Q: What does MACE-MPA-0 (machine-learned potential) give for Zn2Ni3Co5Ti6 [Pm]?
A: The V/N is 13.0 Å³/atom.

Task: estimate the PBEsol result for YPd6Zn5 [Cmmm].
Answer: DOS within ~0.4 eV of E_F 0.293 states/eV per atom, Voigt–Reuss–Hill shear modulus 47.10 GPa, Hill-averaged Young's modulus 127.7 GPa, Poisson's ratio from the Hill-averaged bulk and shear moduli 0.355, longitudinal wave velocity of the polycrystalline aggregate 4.614 km/s and v_t (polycrystal) 2.185 km/s

Q: What does r²SCAN give for InRh4Ti2Hf [C2/m]?
A: The V/N is 15.8 Å³/atom.

Task: estimate the mBEEF result for BiCoNb3 [P21/m].
Answer: DOS within ~0.4 eV of E_F 0.716 states/eV per atom

Q: What does LDA give for a neutral interstitial H atom in Mo3WS6Se2 [Imm2] (calculated in a cell of 24 atoms) (remark: doubtful)?
A: The calculated widest gap in the density of states around E_F is 0.584 eV.

Task: estimate the PBEsol result for modified-fluorite RuO2.
Answer: DOS within ~0.4 eV of E_F 0.543 states/eV per atom

Task: estimate the optB88-vdW result for a neutral Fe vacancy in TiMnFe4 [F-43m] (24-atom cell, from the pure elements) (remark: doubtful: it includes the strain energy of another functional's geometry).
Answer: defect formation energy 1.78 eV

Q: What does LDA give for an atomically thin sheet of ZrSHBr [R3m] (thickness of 4 layers) (remark: doubtful)?
A: The ionisation energy is 6.81 eV.